Compound; Space group; System; Method; Smallest eigenvalue of the on-site force-constant matrix of N [eV/Å²]; N self-force constant in the principal direction of intermediate stiffness [eV/Å²]; Maximum principal value of the onsite force-constant tensor Φ_ii of the nitrogen atom [eV/Å²]
wurtzite BeO; P63mc; nitrogen interstitial defect, charge state -1; HSE06 hybrid DFT; 19.3; 36.6; 53.7